bare β-Si3N4(10-10), surface Si atom (bonded to 3 N, and to C of the adsorbate; 0.5 Å above the adsorbate-free surface's top heavy atom; one of 2 alike) beside reacted GaMe3 (split into CH3Ga (on N) and 2 × CH3 (on Si)), coverage 0.76 per nm² | r²SCAN+rVV10 (remark: other products may be lower) | length of the shortest silicon–nitrogen bond 1.72 Å | Si-N bond length (max) 1.77 Å | length of the Si-C bond to the adsorbed species 1.84 Å
bare Ta(110), Si atom (in C6H18N3Si; bonded to 3 N, and to Ta of the surface) of reacted SiH(NMe2)3 (split into C6H18N3Si (on Ta) and H (on Ta)), coverage 0.81 per nm² | r²SCAN+rVV10 (remark: other products may be lower) | length of the shortest silicon–nitrogen bond 1.73 Å | Si-N bond length (max) 1.87 Å | adsorbate–surface Si–Ta bond length 2.66 Å | vertical position with respect to the top non-H surface atom prior to adsorption 2.4 Å